| crystal | case | method | remark | result |
|---|---|---|---|---|
| hydroxylated α-cristobalite SiO2(101) (single silanols, 4.9 OH/nm²) | band of the antisymmetric C-H stretch of CH3 bonded to C (2 modes per cell) at the reacting site before the step O-Ru(EtCp)* + N2H4 → O-Ru(NHNH2)* + EtCpH (earlier: Ru(EtCp)(dmpd) binds at O-H and loses dmpd as Hdmpd; dmpd = 2,4-dimethylpentadienyl), A_cell = 1.6 nm² | GGA-PBEsol | another conformer than in r2SCAN+rVV10 | mean length of the stretching bonds 1.103 Å |
| bare β-Ga2O3 (010) surface | C atom (in C4H12NSi; bonded to 3 H and N; 2.5 Å above the adsorbate-free surface's top heavy atom) of reacted SiMe2(NMe2)2 (split into C4H12NSi (on Ga and O) and C2H6N (on Ga)), areal coverage of 0.73 per square nanometer | r2SCAN ΔSCF on r2SCAN+rVV10 geometries | not checked against measurements; the surface is metastable, as it has a lower form; other products may be lower | core-level C 1s binding-energy shift (relative to C bonded to 3 H and N in gaseous SiMe2(NMe2)2) 1.05 eV; initial-state part of the C 1s shift (relative to C bonded to 3 H and N in gaseous SiMe2(NMe2)2) 2.13 eV; final-state (screening) part of the C 1s shift (relative to C bonded to 3 H and N in gaseous SiMe2(NMe2)2) -1.08 eV |
| Zr-O bond scission by aqueous HF2⁻ in ZrF3-OSi(OH)3 (a model cluster for Zr silicate) | 1 M etchant, 3 more waters treated explicitly, bond from the metal to the incoming group forms first | r2SCAN-D4/SMD//B3LYP-D4 | this method missed its lab check; includes the metal's uptake of water; the metal may hold too few waters; forms with a further bridge, which can be much lower, were left out | Gibbs energy of the fourth transition state relative to the separated reactants (Zr-O breaks, 25 °C) -97.8 kJ/mol; Gibbs energy of the product complex relative to the separated reactants (25 °C) -131.3 kJ/mol |
| MoO2I2* dissociation to MoO2I* + I* at the (111) surface of molybdenum | - | rev-vdW-DF2 | this method missed its lab check; a bond is so stretched that an adsorbate may be little more than its pieces; it probably has a faster way to split | activation barrier from the adsorbed reactant 0.49 eV |
| hydroxylated α-Al2O3(0001), with 15.3 bridging OH per nm² | band of the antisymmetric C-H stretch of CH3 bonded to Si (6 modes per cell) at the reacting site before the step O-SiMe3* + TiCl4 → O-TiCl3* + SiMe3Cl (earlier: SiMe3(NMe2) binds at O-H and loses NMe2 as HNMe2), 1.4 nm² cell | rev-vdW-DF2 | such values missed their lab check in r2SCAN+rVV10 | harmonic wavenumber (intensity-weighted mean) 2997 cm-1 |
| clean Y2O3(111) surface of the bixbyite phase | reaction YCl3* + DME(g) → YCl3(DME)* (DME = 1,2-dimethoxyethane) at a top Y atom (originally bonded to 5 O), A = 1.94 nm² per surface cell | HSE06-D3(BJ)//r2SCAN+rVV10 | not checked against measurements; a state may be metastable | reaction energy of the ligand's uptake -0.69 eV |
| β-Si3N4(0001) with 6.0 NH2 and 6.0 NH per nm² | band of the Si-N stretch of NH2 bonded to Si (mixed with the motion of the slab's own bonds; 4 modes per cell) at the reacting site after the step Mo(CO)6 → Mo(CO)5* + CO, 1.5 nm² cell | r2SCAN+rVV10 | such values missed their lab check in r2SCAN+rVV10; the product may have lower forms | harmonic wavenumber of the band's lowest mode 823 cm-1; harmonic wavenumber of the band's highest mode 863 cm-1 |
| adsorbate-free Au(111) surface | ordered monolayer of the carboxylic acid C12H25NO2 (R-COOH → RCOO* + ½ H2, R = 11-aminoundecyl), surface density 4.58 molecules per nm², 1 in each cell | optB88-vdW on rev-vdW-DF2 geometries | not checked against measurements; noisy by about 0.05 eV; without the herringbone reconstruction | work function of the uncoated surface 5.46 eV |